DFT results

| crystal | symmetry | system | method | substitution energy E_sub [eV] |
|---|---|---|---|---|
| Al5Mo | R-3c, #167 | As substituting for Al (next to 9 Al and 3 Mo), substitution level 1/40 | r2SCAN+rVV10 | 1.2 |
| ZrRu3C | Pm-3m | Ta substituting for Zr, 1 in 8 | HSE06 | 1.1 |
| Ga4Zn3AuY2 | C222, #21 | Ge substituting for Ga (site 1 of 3), substitution level 1/12 | PBEsol | 0.3 |
| ZrHf4S8Te2 | - | Cl substituting for S (site 2 of 4) in a sheet, substitution level 1/24 | HSE06 | 0.1 |
| V2TaC2 | R-3m, #166 | Mn substituting for vanadium, substitution level 1/14 | r2SCAN | 0.9 |
| Rh3IrY2Ge4 | C222, #21 | Bi substituting for Ge (next to 1 Ge and 4 Rh), substitution level 1/12 | MACE-MPA-0 (machine-learned potential) | 1.8 |
| 2H-WTe2 | P63/mmc | Na substituting for W, 1 in 8 | r2SCAN+rVV10 | 1.7 |
| Zr6GaBi | Pm-3 | Hg substituting for Ga, 1 in 4 | PET-OMAD-S (machine-learned potential) | 0.2 |